First-principles data

formula  case  method  remark  result
bare amorphous InGaZnO$_4$ substrate  C atom (bonded to O and Co; C-O 1.14 Å, C-Co 1.76 Å; one of 5 alike) of intact adsorbed dicobalt hexacarbonyl tert-butylacetylene, adsorbed at a surface density of 0.86 × 10¹⁴ per cm²  r2SCAN ΔSCF on r2SCAN+rVV10 geometries  not checked against measurements; one small patch, and a learned potential made the glass  initial-state part of the C 1s shift (relative to C bonded to O and Co in gaseous CCTBA, a mean over 6 such atoms) 0.84 eV
4H-SiC  $\mathrm{Al_{Si}}$-$\mathrm{C_{i}}$ complex, 4H polytype, charge +1, on the Si site with 4 C at 1.89 to 1.90 Å and the C site with 4 Si at 1.89 Å, atom: C with 1 C at 1.25 Å, 1 Si at 1.81 Å and 1 Al at 2.04 Å, part of the defect  r2SCAN ΔSCF  such values missed their lab check  C 1s BE shift due to initial-state effects, relative to the pristine bulk value averaged over C sites 2.34 eV
pristine TiN(100)  C atom (in C4H12NSi; bonded to 3 H and C; one of 3 alike) of the adsorbed product of the step SiH2(NHtBu)2 → SiH2(NHtBu)* + NHtBu*, adsorbed at a surface density of 0.86 × 10¹⁴ per cm²  r2SCAN ΔSCF on r2SCAN+rVV10 geometries  not checked against measurements; the program warned about the relaxation's electronic state; the product may have lower forms  initial-state part of the C 1s shift (relative to C bonded to 3 H and C in gaseous SiH2(NHtBu)2, after adding the adsorbate-free surface's work function) 0.57 eV
Mo(110) slab with a p(2×1) array of O adatoms in threefold-coordinated hollows (½ monolayer)  C atom (in C13H17HfO; bonded to 3 H and C; 4.8 Å above the adsorbate-free surface's top heavy atom) of reacted Hf(MeCp)2Me(OMe) (split into C13H17HfO (on Mo and O) and CH3 (on Mo)), adsorbed at a surface density of 0.55 × 10¹⁴ per cm²  r2SCAN ΔSCF on r2SCAN+rVV10 geometries  not checked against measurements; other products may be lower  initial-state part of the C 1s shift (relative to C bonded to 3 H and C in gaseous Hf(MeCp)2Me(OMe), after adding the adsorbate-free surface's work function) 1.69 eV
bare Si$_{0.5}$Ge$_{0.5}$(100) in the p(2×2) buckled-dimer reconstruction  C atom (bonded to H, 2 C and Ru; one of 8 alike) of intact adsorbed RuCp2, adsorbed at a surface density of 0.82 × 10¹⁴ per cm²  r2SCAN ΔSCF on r2SCAN+rVV10 geometries  not checked against measurements; one random arrangement of the alloy; partly dissociated, with a bond stretched by over 18%  initial-state part of the C 1s shift (relative to C bonded to H, 2 C and Ru in gaseous RuCp2) 1.79 eV
hydroxylated monoclinic HfO2(-111), with 2.3 terminal OH and 2.3 bridging OH per nm²  C atom (in C10H10ClHf; bonded to H, 2 C and Hf; one of 10 alike) of the adsorbed product of the step O-H* + HfCp2Cl2 → O-Hf(C5H5)2Cl* + HCl, coverage 0.76 per nm²  r2SCAN ΔSCF on r2SCAN+rVV10 geometries  not checked against measurements; the product may have lower forms  initial-state part of the C 1s shift (relative to C bonded to H, 2 C and Hf in gaseous HfCp2Cl2) 0.26 eV
bare, distorted (100) surface of cubic TaN  C atom (in C3H9Si; bonded to 3 H and Si; C-Si 1.89 Å; one of 2 alike) of reacted SiMe3(NHSiMe3) (split into C3H10NSi (on Ta) and C3H9Si (on Ta)), adsorbed at a surface density of 0.65 × 10¹⁴ per cm²  r2SCAN ΔSCF on r2SCAN+rVV10 geometries  not checked against measurements; the thin slab distorts; the surface is metastable, as it has a lower form; the slab is probably too thin, so it may be 0.4 eV off; other products may be lower  initial-state part of the C 1s shift (relative to C bonded to 3 H and Si in gaseous SiMe3(NHSiMe3), after adding the adsorbate-free surface's work function) -0.01 eV
Ru(0001) fully covered with fcc-site H  C atom (in C8H22N2Si; bonded to 3 H and C; C-C 1.53 Å) of reacted SiH2(NHtBu)2 (turned into C8H23N2Si (with H from the slab, on Ru)), adsorbed at a surface density of 0.63 × 10¹⁴ per cm²  r2SCAN ΔSCF on r2SCAN+rVV10 geometries  not checked against measurements; other products may be lower  initial-state part of the C 1s shift (relative to C bonded to 3 H and C in gaseous SiH2(NHtBu)2, after adding the adsorbate-free surface's work function) 1.18 eV
α-Al$_2$O$_3$  $\mathrm{C_{O}}$-$\mathrm{Zr_{Al}}$ complex, charge -1, atom: C with 3 Al at 1.86 to 1.95 Å and 1 Zr at 1.96 Å, part of the defect  r2SCAN ΔSCF  such values missed their lab check  initial-state C 1s binding-energy shift with respect to the C_Al defect with charge +1 -12.02 eV
clean NiSi(010) (Pnma setting, b the shortest axis)  C atom (bonded to 3 H and N; one of 8 alike) of intact adsorbed Hf(NMe2)4, adsorbed at a surface density of 0.44 × 10¹⁴ per cm²  r2SCAN ΔSCF on r2SCAN+rVV10 geometries  not checked against measurements; the thin slab distorts; the surface is metastable, as it has a lower form; partly dissociated, with a bond stretched by over 18%  initial-state part of the C 1s shift (relative to C bonded to 3 H and N in gaseous Hf(NMe2)4, a mean over 8 such atoms, after adding the adsorbate-free surface's work function) 1.33 eV
bare Co(0001)  C atom (bonded to 3 H and C; 3.8 Å above the adsorbate-free surface's top heavy atom) of intact adsorbed AlEt3, coverage 1.19 per nm²  r2SCAN ΔSCF on r2SCAN+rVV10 geometries  not checked against measurements; partly dissociated, with a bond stretched by over 18%; at best metastable, as a reacted form is lower  initial-state part of the C 1s shift (relative to C bonded to 3 H and C in gaseous AlEt3, after adding the adsorbate-free surface's work function) 0.85 eV
bare Cu2O(111)  C atom (bonded to H, N and C; one of 2 alike) of intact adsorbed pyridine, coverage 0.81 per nm²  r2SCAN ΔSCF on r2SCAN+rVV10 geometries  not checked against measurements; another termination may be more stable; the surface is metastable, as it has a lower form; includes a rearrangement of the slab  initial-state part of the C 1s shift (relative to C bonded to H, N and C in gaseous pyridine) 1.79 eV
OH/H-terminated Ge(100)-(2×1) (one of each per dimer, all OH on the same side of the dimer row)  C atom (in C3H9Si; bonded to 3 H and Si; one of 3 alike) of the adsorbed product of the step O-H* + SiMe3(NMe2) → O-SiMe3* + HNMe2, adsorbed at a surface density of 0.78 × 10¹⁴ per cm²  r2SCAN ΔSCF on r2SCAN+rVV10 geometries  not checked against measurements; the product may have lower forms  C 1s XPS binding energy shift due to initial-state effects, relative to C attached to 3 H and Si in N-(trimethylsilyl)dimethylamine (TMSDMA) vapor 0.17 eV
hydroxylated (-111) surface of monoclinic ZrO$_2$ with 4.5 bridging OH groups per nm²  C atom (bonded to O and Co; one of 2 alike) of intact adsorbed CoCp(CO)2, adsorbed at a surface density of 0.75 × 10¹⁴ per cm²  r2SCAN ΔSCF on r2SCAN+rVV10 geometries  not checked against measurements  initial-state part of the C 1s shift (relative to C bonded to O and Co in gaseous CoCp(CO)2) 0.79 eV
bare MgO(100)  C atom (in C5HF6O2; bonded to O and 2 C; one of 2 alike) of reacted hexafluoroacetylacetone (enol) (split into C5HF6O2 (on Mg) and H (on O)), coverage 0.71 per nm²  r2SCAN ΔSCF on r2SCAN+rVV10 geometries  not checked against measurements; other products may be lower  initial-state part of the C 1s shift (relative to C bonded to O and 2 C in gaseous Hhfac, a mean over 2 such atoms) -0.86 eV